DFT results

crystal	space group	case	theory	remark	result
zinc-blende Si₀.₅Ge₀.₅	-	interstitial Co atom, an ordered alloy, charge +1, spin 1, about Td symmetry, nucleus: Co with 4 Si at 2.45 to 2.46 Å and 6 Ge at 2.80 to 2.81 Å, part of the defect and with the most spin	PBEsol on HSE06 geometries	not checked against measurements	⁵⁹Co nuclear quadrupole coupling constant 0.00 MHz
Si2N2O	Cmc21	Co on Si's site, charge +1, spin 3, about C1 symmetry, nucleus: Co with 1 O at 1.74 Å and 3 N at 1.80 to 1.91 Å, part of the defect and with the most spin	HSE06 hybrid DFT	not checked against measurements	⁵⁹Co nuclear quadrupole coupling constant 85.9 MHz; quadrupolar asymmetry parameter η_Q 0.69
alpha-aluminium oxide	R3̄c	Co-for-Al substitution, charge -1, spin 3/2, about C3 symmetry, nucleus: Co with 6 O at 1.97 to 2.14 Å, part of the defect and with the most spin	PBEsol on HSE06 geometries	not checked against measurements	⁵⁹Co nuclear quadrupole coupling constant 135 MHz